Formula	Case	Method	Remark	Optical effective mass of the electrons [m_e]	Unscreened plasma energy [eV]
C-doped BAs (F-43m, 6.25% of B sites substituted, 2.3×10²¹ cm⁻³)	periodically repeated neutral dopants, lattice constants fixed at the undoped r2SCAN values, no SOC	TASK on r2SCAN geometries	the same calculation in HSE06 missed its lab check; the band is ill-defined at some k-points; the mass is rough, as the band is strongly mixed	0.436	2.69
aluminum-doped cubic-phase ZnS (F-43m) (Al on 3.12% of Zn sites, 8.0×10²⁰ Al atoms per cm³)	periodically repeated neutral dopants, lattice constants fixed at the undoped r2SCAN values, no SOC	TASK on r2SCAN geometries	the same calculation in HSE06 missed its lab check; the sampled k-points may miss some valleys	0.494	1.49
hydrogen-doped GeO2 in the rutile (P42/mnm) structure (H on 1.04% of O sites, 7.5×10²⁰ H atoms per cm³)	periodically repeated neutral dopants, lattice constants fixed at the undoped r2SCAN values, no SOC	TASK on r2SCAN geometries	the same calculation in HSE06 missed its lab check; the mass is rough, as the band is strongly mixed	0.712	1.20
In-doped wurtzite CdSe (P6₃mc) with 6.25% of the Cd sites replaced by In (1.1×10²¹ cm⁻³)	periodically arranged neutral impurities, cell dimensions from r2SCAN+rVV10 for the undoped crystal, no spin-orbit interaction	HSE06 on r2SCAN geometries	this method missed its lab check; the mass is rough, as the band is strongly mixed	0.458	1.82
S-doped InSb (F-43m, 9.0×10²⁰ cm⁻³, 6.25% of Sb sites substituted)	periodically arranged neutral impurities, cell dimensions from r2SCAN+rVV10 for the undoped crystal, no spin-orbit interaction	r2SCAN	the same calculation in HSE06 missed its lab check; the mass is rough, as the band is strongly mixed; the sampled k-points may miss some valleys	0.225	2.35
O-doped AlN (P63mc, 6.25% of N sites substituted, 3.0×10²¹ cm⁻³)	periodically repeated neutral dopants, lattice constants fixed at the undoped r2SCAN values, no SOC	r2SCAN	the same calculation in HSE06 missed its lab check; the sampled k-points may miss some valleys	0.559	2.72